When a V_O–Cl pair near the monoclinic HfO2(001)/amorphous SiO2 heterointerface (interface 1, 0.2 Å deep in the monoclinic HfO2) is calculated with HSE (remark: one site in one model; the defect moves or rebonds away from this site; includes a wider rearrangement of the stack; its depth differs with its charge; not checked against measurements), the passivation reaction energy (negative if exothermic) exchanging atoms with Cl2 molecules (Fermi level at mid-gap of monoclinic HfO2) is 0.13 eV and the passivation reaction energy (negative if exothermic) from HCl, releasing 1/2 H2 (Fermi level at mid-gap of monoclinic HfO2) is 1.10 eV.
When a regular As-As bond with added Cl near the interface of Al2O3 on As-terminated In0.5Ga0.5As(001) (1.2 Å into the In0.5Ga0.5As from interface 1, the upper As-terminated (001) face of In0.5Ga0.5As against Al2O3) is calculated with HSE (remark: one site in one model; the passivant doesn't stay bonded at the defect; includes a wider rearrangement of the stack; not checked against measurements), the energy change upon passivation, with atoms supplied by or released as Cl2 molecules and the Fermi energy at the center of the In0.5Ga0.5As bandgap (negative when exothermic) is -1.69 eV and the passivation energy using HCl, liberating 1/2 H2, negative when exothermic, with E_F at gap centre of In0.5Ga0.5As is -0.71 eV.